CN adsorbed on bare Cu(111), coverage 1.14 per nm², intact | r2SCAN+rVV10 | shortest interfacial C-Cu bond, adsorbate C to substrate Cu 2.03 Å | maximum adsorption-induced C–N bond length change 0.013 Å